First-principles data

Task: estimate the rev-vdW-DF2 result for OsAlO4 (space group P21/c, #14).
Answer: density of states within about 0.4 eV of the Fermi level 0.529 states/eV per atom, spin polarisation near the Fermi level -17.45 % and largest spin moment on one atom 0.460 μB

Q: What does r²SCAN give for Tl2CdZnF6 (space group P4/mmm, #123)?
A: The energy of formation is -2.3 eV/atom.

Task: estimate the r2SCAN+D3(BJ)-ATM result for AgInI4 (space group I-4) (at 3 GPa).
Answer: lowest optical phonon at the zone centre (negative if imaginary) 37.58 cm⁻¹, mean electronic relative permittivity 5.125 and long-wavelength refractive index (mean over directions) 2.264

Q: What does r2SCAN+D4 give for MgZnO2 (space group Pmn21) (-0.8% biaxial strain in the (001) plane)?
A: The energy relative to the unstrained cell is 0.827 meV/atom and the mean in-plane stress, positive in tension is -0.982 GPa.